Simulation summary

Crystal  Space group  System  Functional  Result
monoclinic ZrO2  P21/c  Cl on O's site next to N on O's site, charge +3, spin 1/2, on the O site with 3 Zr at a mean 2.09 Å and the O site with 3 Zr at a mean 2.09 Å, about C1 symmetry, nucleus: O with 3 Zr at 2.09 to 2.19 Å, 2.68 Å from the atom with the most spin  DFT-HSE06  isotropic ¹⁷O hyperfine coupling a -2.54 MHz; axial ¹⁷O hyperfine coupling b (A∥ = a + 2b) -3.61 MHz; quadrupole coupling eQVzz/h of ¹⁷O 0.82 MHz; field-gradient asymmetry η 0.63; net spin on the atom (in its Voronoi cell) 0.022 electrons; net p spin on the atom (in its PAW sphere) 0.017 electrons
sapphire (Al2O3)  -  Ca-vacancy pair (Ca_Al–Vac_O), charge +2, spin 1/2, about C1 symmetry, nucleus: O with 4 Al at 1.87 to 2.01 Å, 2.52 Å from the atom with the most spin  DD-PBE0 on HSE06 geometries  isotropic ¹⁷O hyperfine coupling a -15.1 MHz; axial ¹⁷O hyperfine coupling b (A∥ = a + 2b) -15.3 MHz; quadrupole coupling eQVzz/h of ¹⁷O -1.17 MHz; net spin on the atom (in its Voronoi cell) 0.084 electrons